Within r2SCAN ΔSCF on r2SCAN+rVV10 geometries, a surface Mo atom (bonded to 10 Mo, and to 2 C of the adsorbate; level with the adsorbate-free surface's top heavy atom; one of 2 alike) beside reacted C2H4 (split into C2H2 (on Mo) and 2 × H (on Mo)) on adsorbate-free Mo(110) (at a coverage of 0.89/nm²) (remark: other products may be lower) is found to have a binding energy of the Mo 3d5/2 photoemission line (zero at the Fermi level, calibrated using one measured line) of 227.74 eV, a Mo 3d5/2 CLS relative to the substrate component of -0.16 eV, a Mo 3d5/2 initial-state shift vs. the substrate line of -0.08 eV and a final-state term of ΔE<sub>B</sub>(Mo 3d5/2) relative to the substrate peak of -0.08 eV.